r²SCAN predicts that a dilute Pd solute in Ti2Ag [I4/mmm] (remark: it replaces Ag; with a chemical potential of -0.13 eV for the replaced atom) has a ΔH_sol (elemental solute reference) of -1.25 eV.
r²SCAN predicts that Ir as a dilute alloying solute in pentlandite-type Co8RhS8 (remark: it replaces Rh; with a chemical potential of -0.14 eV for the replaced atom) has a ΔH_sol (elemental solute reference) of 0.29 eV.
r²SCAN predicts that a dilute O solute on C's site in Ta2GaC MAX phase [P63/mmc] (remark: with a chemical potential of -1.09 eV for the replaced atom) has a ΔH_sol (elemental solute reference) of -1.40 eV.
r²SCAN gives a dilute O substitutional on N (O_N) in Ti7NbN8 [Fm-3m, cubic] (remark: with a chemical potential of -2.2 eV for the replaced atom) a ΔH_sol (elemental solute reference) of -3.90 eV.
r²SCAN predicts that Cr as a dilute alloying solute in W2C (tungsten semicarbide) [P-31m, trigonal] (remark: it replaces W; with a chemical potential of 0.0 eV for the replaced atom) has a ΔH_sol (elemental solute reference) of -0.05 eV.
r²SCAN gives V as a dilute alloying solute in hexagonal Mn3Sn [P6_3/mmc, hexagonal] (remark: it replaces Mn; with a chemical potential of 0.0 eV for the replaced atom) a ΔH_sol (elemental solute reference) of -0.33 eV.
r²SCAN predicts that a dilute Sn solute in La5Ir2 [C2/c] (remark: it replaces Ir; with a chemical potential of -2.08 eV for the replaced atom) has a ΔH_sol (elemental solute reference) of -1.53 eV.
r²SCAN predicts that Ta as a dilute alloying solute in Mo9Se11 [P6_3/m, hexagonal] (remark: it replaces Mo; with a chemical potential of 0.0 eV for the replaced atom) has a ΔH_sol (elemental solute reference) of -0.53 eV.
r²SCAN predicts that Pt as a dilute alloying solute in MoN (molybdenum mononitride) [P6_3/mmc, hexagonal] (remark: it replaces Mo; with a chemical potential of 0.0 eV for the replaced atom) has a ΔH_sol (elemental solute reference) of 3.32 eV.
r²SCAN predicts that Y as a dilute alloying solute in La10Si8O3 [P6/mmm, hexagonal] (remark: it replaces La; with a chemical potential of -0.99 eV for the replaced atom) has a ΔH_sol (elemental solute reference) of -1.64 eV.
r²SCAN gives Pd as a dilute alloying solute in L12 Pt3Ag (remark: it replaces Ag; with a chemical potential of -0.16 eV for the replaced atom) a ΔH_sol (elemental solute reference) of -0.41 eV.
r²SCAN gives a dilute Al solute in Mn [I-43m] (remark: it replaces Mn) a ΔH_sol (elemental solute reference) of -0.70 eV and a solute-induced volume change of -6.2 Å³ per solute atom.